DFT results

Sc2TiO (P63/mmc), +2% biaxial strain in the (0001) plane | r2SCAN meta-GGA | average DOS within approximately ±0.2 eV of the Fermi level 0.805 states/eV per atom | ΔE vs. the undeformed cell 10.05 meV/atom | average in-plane stress (tensile positive) 5.061 GPa
Hf2Mn (C2/m) | GGA-PBEsol | average DOS within approximately ±0.2 eV of the Fermi level 1.233 states/eV per atom | Voigt–Reuss–Hill shear modulus 38.24 GPa | Young's modulus E in the Hill approximation 104.8 GPa | Poisson's ratio (Hill) 0.370 | polycrystalline longitudinal sound velocity 3.777 km/s | S-wave velocity of the polycrystalline material 1.718 km/s
trigonal HfMnSb2 (P-3m1, trigonal) | TASK | average DOS within approximately ±0.2 eV of the Fermi level 0.291 states/eV per atom | mean Fermi velocity ⟨v_F⟩ 6.498 10⁵ m/s | near-E_F spin polarization -12.75 % | largest local spin magnetic moment μ_spin 4.259 μ_B
CsCl-type CdO | WC | average DOS within approximately ±0.2 eV of the Fermi level 0.286 states/eV per atom | mean Fermi velocity ⟨v_F⟩ 1.595 10⁵ m/s
hexagonal TaTi2C (P63/mmc, hexagonal), 5 GPa | r2SCAN meta-GGA | average DOS within approximately ±0.2 eV of the Fermi level 0.832 states/eV per atom
trigonal InAu2Pd (P3m1, trigonal), -2.25% strain along the [11-20] axis, no transverse cell relaxation | DFT-LDA | average DOS within approximately ±0.2 eV of the Fermi level 0.366 states/eV per atom | mean Fermi velocity ⟨v_F⟩ 7.384 10⁵ m/s
trigonal Ti6O (P-31m, trigonal), under uniaxial strain of +2% in the [0001] direction | r2SCAN+rVV10 | average DOS within approximately ±0.2 eV of the Fermi level 0.727 states/eV per atom
orthorhombic Ir2Nb3Hf3 (Pmm2, orthorhombic) | HISS | average DOS within approximately ±0.2 eV of the Fermi level 0.447 states/eV per atom